Crystal & System & Theory & Remark & ΔE$_{B}$(In 1s, initial state) with respect to the pristine-film In average [eV] & Initial-state contribution to the In 1s binding energy shift, referenced to the same atom with no defect present [eV] \\
\hline
amorphous In-Zn oxide (In:Zn = 2:1) & In atom (bonded to 6 O; 3.37 Å from the defect) at interstitial H (charge -1; as H on metal; nearest metals In at 1.8 Å, In at 2.0 Å, Zn at 2.9 Å, Zn at 3.1 Å and In at 3.4 Å) & r2SCAN & not checked against measurements; a learned potential made the glass; usually not the lowest form at this charge; without the cell's charged background, about 0.2 eV higher per unit of positive charge; with the core hole its sign may differ & 0.15 & 0.06 \\